DFT results

| Compound | Symmetry | System | Method | Remark | Result |
|---|---|---|---|---|---|
| NiCuTi4 | P4/mmm | - | EAM (force field) | doubtful: it relaxed to a cell whose proportions differ from the given one's by over 8% | shear modulus (VRH average) 37.13 GPa; Young's modulus (Voigt–Reuss–Hill average) 100.5 GPa; elastic constant C11 128.5 GPa; elastic constant C12 104.1 GPa; elastic constant C13 108.2 GPa; elastic constant C33 131.3 GPa |
| Sn2CuLi2 (001) surface | I4_1/amd | 9.6 Å thick film | r2SCAN | - | calculated band-gap energy 0.00 eV |
| InPd4Y5 | P4/mmm | Ca-on-Y substitution (14-fold site), sublattice concentration 1/20 | r2SCAN | - | unit-cell edge length a 3.516 Å; unit-cell parameter c 18.18 Å; ⟨d⟩ from the doped site to its 14 NNs 3.297 Å; change in average atomic volume 0.043 % |
| AgPd3Ca2 | R-3m | neutral antisite Ag on the Pd sublattice, supercell size: 24 atoms, reference: pure elements | r2SCAN | - | defect formation energy 0.63 eV |
| ZrMgN2 (101) surface | I4_1/amd | 12.0 Å thick film | r2SCAN+SOC | - | E_vac − E_CBM 2.77 eV |
| ordered In0.6Ga0.4P | Imm2 | - | PBEsol | - | calculated widest DOS gap near the Fermi level EF 0.854 eV; calculated energy gap between occupied and unoccupied states 0.854 eV |
| Pt5In | - | (010) film, about 12 Å thick, with Ni for the outermost Pt | HSE06 | doubtful | workfunction 3.63 eV |
| MoNbTi (11-20) surface | P3m1 | 4.5 Å thick film | PET-OMAD-S (machine-learned potential) | - | surface energy 2.27 J m-2 |
| Sn2Ge4SeTe5 | Pm | - | HSE06 | - | calculated widest DOS gap near the Fermi level EF 0.269 eV; calculated energy gap between occupied and unoccupied states 0.269 eV |
| HfW3N2 | P4mm | - | revTPSS | - | electronic density of states near the Fermi level (within about 0.4 eV) 0.320 states/eV per atom |
| InCu2ScO4 | C2/m | Ti-on-Sc substitution, sublattice concentration 1/4 | HISS | - | calculated energy gap between occupied and unoccupied states 2.945 eV; net spin magnetic moment per cell 1 μB; maximum local spin moment 0.799 μB |
| AlFeLa2O6 | C2/m | Ge-on-Al substitution, sublattice concentration 1/4 | r2SCAN | not the ground state | substitution energy E_sub 4.29 eV |
| Ag5Pd4 (001) surface | I4/mmm | 4.0 Å thick film | r2SCAN+D3(BJ) | doubtful | electronic density of states near the Fermi level (within about 0.2 eV) 0.517 states/eV per atom |
| In9Mg2Sr3 | C2/m | neutral B interstitial, supercell size: 28 atoms, reference: pure elements | PBEsol | - | defect formation energy 1.94 eV |
| Ti6ZnBi | Pm-3 | neutral Bi-on-Zn antisite, 32-atom cell | PBEsol | - | electronic density of states near the Fermi level (within about 0.4 eV) 1.401 states/eV per atom |
| Sc2ZrN3 | P-3m1 | (10-10) surface, 5.5 Å film | HSE06 | - | calculated band-gap energy 0.00 eV |
| Al4Ag3Co | C222 | - | PBEsol | doubtful | index of refraction at 193 nm 0.907 |
| In3P2As | Cc | - | PBEsol | - | shear modulus (VRH average) 30.42 GPa; Young's modulus (Voigt–Reuss–Hill average) 78.71 GPa; Poisson's ratio (Hill) 0.294; hardness (Vickers, empirical estimate) 4.593 GPa; polycrystalline longitudinal sound velocity 4.529 km s⁻¹ |
| cubic titanium trialuminide | - | Mg-on-Al substitution, sublattice concentration 1/24 | LDA | doubtful: it includes the strain energy of another functional's geometry | substitution energy E_sub 0.52 eV |
| VNbTi2O8 | Immm | Ru-on-Ti substitution, sublattice concentration 1/8 | r2SCAN | doubtful | net spin magnetic moment per cell 6 μB; maximum local spin moment 1.455 μB |
| GaIn6Ca | P4/mmm | neutral B interstitial, 32-atom supercell | LDA | - | electronic density of states near the Fermi level (within about 0.4 eV) 0.450 states/eV per atom |
| MoNb6TaC4 | P3m1 | neutral antisite Ta on the Mo sublattice, 48-atom supercell | PBEsol | - | electronic density of states near the Fermi level (within about 0.4 eV) 0.466 states/eV per atom |
| Zn4CdSeTe4 (100) surface | Imm2 | 6.4 Å thick film | PBEsol | - | valence band maximum below the vacuum level 5.32 eV |
| orthorhombic calcium titanate | Pnma | Bi-on-Ca substitution, doped with 25% bismuth | r2SCAN+rVV10 | doubtful | net spin magnetic moment per cell 0.279 μB; maximum local spin moment 0.058 μB |
| AlPd2Zr3 (101) surface | P4/mmm | 11.7 Å thick film | v2-sregTM | - | workfunction 3.93 eV |
| KClF6 (11-20) surface | R-3 | 7.5 Å thick film | r2SCAN | - | valence band maximum below the vacuum level 8.49 eV |
| AlCo2 (100) surface | Cmmm | 4.0 Å thick film | MEAM (force field) | - | surface energy 2.01 J m-2 |
| NiTiHfSi2 | Pmc2_1 | - | HSE06 | - | electronic density of states near the Fermi level (within about 0.4 eV) 0.326 states/eV per atom; shear modulus (VRH average) 106.3 GPa; Young's modulus (Voigt–Reuss–Hill average) 264.4 GPa; Γ-point frequency of the computational cell's topmost phonon branch 466.8 1/cm; mixing enthalpy with respect to P4/mbm Ti2NiSi2 and P4/mbm Hf2NiSi2 7.482 meV per atom; Poisson's ratio (Hill) 0.243 |
| AuSrP | P-6m2 | - | LAK | - | electronic density of states near the Fermi level (within about 0.4 eV) 0.202 states/eV per atom |
| β-lead dioxide | P4_2/mnm | H-on-O substitution, sublattice concentration 1/16 | LDA | doubtful: it includes the strain energy of another functional's geometry | substitution energy E_sub 2.17 eV |
| SnCuAg2Te4 | I-42m | - | r2SCAN | - | compression modulus 47 GPa |
| TiNbVIr | F-43m | - | LDA | doubtful: it includes the strain energy of another functional's geometry | ΔHf -0.45 eV per atom |